KNaNdNbO5 [P4/nmm] / r2SCAN / average on-site IFC (K): 30 N/m / average on-site IFC (Na): 77 N/m / average on-site IFC (Nd): 193 N/m / average on-site IFC (Nb): 637 N/m / average on-site IFC (O): 193 N/m
MnIn2O4 [Fd-3m] / r2SCAN+U / average on-site IFC (Mn): 134 N/m / average on-site IFC (In): 279 N/m / average on-site IFC (O): 175 N/m
Cd4ZnTe5 [R3m] / r2SCAN+rVV10 / average on-site IFC (Cd): 80 N/m / average on-site IFC (Zn): 65 N/m / average on-site IFC (Te): 108 N/m
CuInW2O8 [C2/c] / r2SCAN / average on-site IFC (Cu): 67 N/m / average on-site IFC (In): 239 N/m / average on-site IFC (W): 701 N/m / average on-site IFC (O): 245 N/m
scheelite-type ZrGeO4 / r2SCAN / average on-site IFC (Zr): 343 N/m / average on-site IFC (Ge): 516 N/m / average on-site IFC (O): 267 N/m
SrVHTeO6 [P21/c] / r2SCAN / average on-site IFC (Sr): 101 N/m / average on-site IFC (V): 811 N/m / average on-site IFC (H): 223 N/m / average on-site IFC (Te): 434 N/m / average on-site IFC (O): 252 N/m
orthorhombic CoTe2 [Pnnm] / r2SCAN / average on-site IFC (Co): 120 N/m / average on-site IFC (Te): 117 N/m
Al2GeS [I-42d] / r2SCAN / average on-site IFC (Al): 144 N/m / average on-site IFC (Ge): 189 N/m / average on-site IFC (S): 124 N/m
Sc2Te3 [Immm] / r2SCAN+rVV10 / average on-site IFC (Sc): 91 N/m / average on-site IFC (Te): 89 N/m
Sr2CoTeO6 [P21/c] / r2SCAN+U / average on-site IFC (Sr): 110 N/m / average on-site IFC (Co): 157 N/m / average on-site IFC (Te): 753 N/m / average on-site IFC (O): 192 N/m
AuOCl [R-3] / r2SCAN / average on-site IFC (Au): 405 N/m / average on-site IFC (O): 253 N/m / average on-site IFC (Cl): 102 N/m
Ba3Bi(BO3)3 [R-3] / r2SCAN / average on-site IFC (Ba): 101 N/m / average on-site IFC (Bi): 178 N/m / average on-site IFC (B): 590 N/m / average on-site IFC (O): 266 N/m
ZnP2N4 [R-3] / r2SCAN / average on-site IFC (Zn): 193 N/m / average on-site IFC (P): 752 N/m / average on-site IFC (N): 453 N/m
Ba3Mn2V4O14F2 [C2/m] / r2SCAN+U / average on-site IFC (Ba): 93 N/m / average on-site IFC (Mn): 127 N/m / average on-site IFC (V): 799 N/m / average on-site IFC (O): 238 N/m / average on-site IFC (F): 77 N/m
MgZrPd2Sb2 [I-42d] / r2SCAN / average on-site IFC (Mg): 63 N/m / average on-site IFC (Zr): 168 N/m / average on-site IFC (Pd): 130 N/m / average on-site IFC (Sb): 145 N/m
CuO [I4/m] / r2SCAN / average on-site IFC (Cu): 213 N/m / average on-site IFC (O): 186 N/m
anorpiment (As2S3) [P-1] / r2SCAN+rVV10 / average on-site IFC (As): 183 N/m / average on-site IFC (S): 133 N/m
hexagonal GeSb4Te7 / r2SCAN+rVV10 / average on-site IFC (Ge): 39 N/m / average on-site IFC (Sb): 68 N/m / average on-site IFC (Te): 67 N/m
YbCoGe2 [Cmcm] / r2SCAN / average on-site IFC (Yb): 77 N/m / average on-site IFC (Co): 168 N/m / average on-site IFC (Ge): 133 N/m
GdY3O6 [C2] / r2SCAN / average on-site IFC (Gd): 250 N/m / average on-site IFC (Y): 242 N/m / average on-site IFC (O): 160 N/m
YSc2In3Se6 [C2/m] / r2SCAN+rVV10 / average on-site IFC (Y): 124 N/m / average on-site IFC (Sc): 104 N/m / average on-site IFC (In): 21 N/m / average on-site IFC (Se): 82 N/m
ZnBeTe2 [I-42d] / r2SCAN+rVV10 / average on-site IFC (Zn): 94 N/m / average on-site IFC (Be): 100 N/m / average on-site IFC (Te): 137 N/m
Ca2Bi [I4/mmm] / r2SCAN+rVV10 / average on-site IFC (Ca): 56 N/m / average on-site IFC (Bi): 64 N/m
La3MnGaS7 [P63] / r2SCAN / average on-site IFC (La): 110 N/m / average on-site IFC (Mn): 73 N/m / average on-site IFC (Ga): 190 N/m / average on-site IFC (S): 107 N/m